Simulation summary

Task: estimate the r2SCAN+rVV10 result for cesium uranate (space group Pbam).
Answer: crystal density 6.46 g/cm3, E_hull (compound itself excluded from the hull) 67 meV atom⁻¹ and cohesive energy 5.53 eV atom⁻¹
When Cs2UO4 (I4/mmm) is measured, the density is 6.59 g/cm³ (ceramic, 298 K, theoretical density from X-ray lattice parameters, spark plasma sintered sample, powder XRD).

Task: estimate the r2SCAN+rVV10 result for rock salt strontium sulfide.
Answer: crystal density 3.65 g/cm3 and cohesive energy 5.00 eV atom⁻¹
Experimentally, it has a density of 3.7 g/cm³ (NaCl type) and a cohesive energy of 4.65 eV per atom (from formation heats).

Task: estimate the r2SCAN+rVV10 result for rock salt barium oxide (space group Fm-3m) (spin-unpolarized).
Answer: crystal density 6.06 g/cm3 and cohesive energy 5.37 eV atom⁻¹
In the lab, BaO (Fm-3m) shows a cohesive energy of 983 kJ/mol (298 K, standard enthalpy of atomisation). In the lab, BaO (halite, Fm-3m) shows a density of 6.09 g/cm³ (calculated from molar volume).

Q: What does r2SCAN give for Ti2Ni3Pd3 (space group P63/mmc)?
A: The crystal density is 9.29 g/cm3, the E_hull (compound itself excluded from the hull) is 74 meV atom⁻¹, the cohesive energy is 4.94 eV atom⁻¹ and the density of states at the Fermi level is 0.20 per eV per atom.

Task: estimate the r2SCAN+rVV10 result for SrSn2TeSe2 (space group P-3m1).
Answer: crystal density 5.63 g/cm3 and cohesive energy 3.79 eV atom⁻¹

Q: What does r2SCAN give for B2 ScAl (space group Pm-3m)?
A: The crystal density is 3.12 g/cm3, the E_hull (compound itself excluded from the hull) is 6 meV atom⁻¹, the cohesive energy is 4.28 eV atom⁻¹ and the density of states at the Fermi level is 0.36 per eV per atom.

Task: estimate the optB86b-vdW result for LiAlNb2Se4Cl3 (space group R3).
Answer: crystal density 3.83 g/cm3, E_hull (compound itself excluded from the hull) 86 meV atom⁻¹ and density of states at the Fermi level 0.25 per eV per atom

Q: What does r2SCAN give for Pd5Pt3SiAs15 (space group R3)?
A: The crystal density is 8.68 g/cm3, the E_hull (compound itself excluded from the hull) is 23 meV atom⁻¹, the cohesive energy is 3.96 eV atom⁻¹ and the density of states at the Fermi level is 0.25 per eV per atom.